Simulation summary

Crystal & Space group & Case & Theory & Remark & Result \\
\hline
β-lithium gallate & - & - & derived from DFT (r²SCAN) & - & band gap of the r2SCAN run from which G0W0 starts 3.97 eV \\
InSbTe3 & R3m & - & the RPA on formation and cohesion (on r²SCAN's orbitals) & - & cohesive energy by the RPA 2.60 eV per atom; formation energy by the RPA -0.227 eV per atom \\
orthorhombic Al$_5$As$_3$Se$_3$ & No. 25 & (110) surface plane & r²SCAN+rVV10 & - & surface energy 1.0 J/m2 \\
orthorhombic magnesium thioaluminate (MgAl$_2$S$_4$) & No. 62 & - & DFT (r2SCAN) & - & density 2.55 g/cm³; energy above competing phases -31 meV/atom; cohesive energy 4.36 eV/atom \\
hexagonal KMgP & No. 194 & (0001) surface plane & DFT (r2SCAN) & - & surface energy 0.4 J/m2 \\
C14 Laves phase ScTc2 & P63/mmc & (11-20) surface & DFT (r2SCAN) & - & work function 4.1 eV \\
trigonal CrNi$_3$Sb$_4$ & No. 164 & - & DFT (r2SCAN) & the magnetic order is undecided & magnetic moment 0.5 μB/atom \\
ScI3 & R-3 & - & diffusion Monte Carlo on cohesion (with LDA's fixed nodes, against r²SCAN+rVV10) & - & correction by diffusion Monte Carlo to the cohesive energy -0.18 eV per atom \\
tetragonal Li$_3$SrCuN$_2$ & No. 109 & - & DFT (r2SCAN) & - & formation energy -0.5 eV/atom \\
monoclinic Ca$_5$P$_8$ & No. 12 & (010) surface plane & DFT (r2SCAN) & - & surface energy 0.7 J/m2 \\
In2AlP3 & Imm2 & - & DFT (r2SCAN) & - & shear modulus 39 GPa; Young's modulus 101 GPa \\
orthorhombic BeGeN$_2$ & No. 33 & (120) surface plane & DFT (r2SCAN) & - & ionization potential 5.5 eV \\
monoclinic Fe$_5$CoAl$_6$ & No. 10 & - & DFT (r2SCAN) & - & density 5.61 g/cm³; energy above competing phases 48 meV/atom; cohesive energy 4.38 eV/atom; states at Fermi level 0.48 per eV per atom \\
monoclinic fluorophenol (C$_6$H$_5$OF) & No. 4 & - & HSE06+D3 & - & volume 10 Å³/atom \\
hexagonal HfZr$_2$ & No. 191 & - & DFT (r2SCAN) & - & volume 23 Å³/atom \\
orthorhombic barium metasilicate (BaSiO$_3$) & No. 19 & - & diffusion Monte Carlo on cohesion (with LDA's fixed nodes, against r²SCAN) & - & correction by diffusion Monte Carlo to the cohesive energy -0.04 eV per atom \\